crystal; symmetry; system; functional; remark; result
diamond cubic Si; Fd-3m; Sn on Si's site next to interstitial H, charge -1, C3v symmetry; HSE06 at r2SCAN's lattice; -; defect bond length d_H-Si from a single-k-point calculation in the 64-site supercell 1.625 angstrom
4H-SiC; P63mc; Cl on C's site next to interstitial H, 4H polytype, charge +2, Cs symmetry; HSE06 at r2SCAN's lattice; the structure may be metastable in r2SCAN; d(H–Si) at the defect 1.472 angstrom
α-quartz SiO2; P3221; interstitial H, charge -1, C1 symmetry; DFT-r2SCAN; -; "d(H–Si) at the defect 1.512 angstrom; net μ_spin 0 μB"
sinoite (disilicon dinitride oxide); -; hydrogen in an interstitial position, q = -1, point group C1; PBEsol at r2SCAN's lattice; -; d(H–Si) at the defect 1.542 angstrom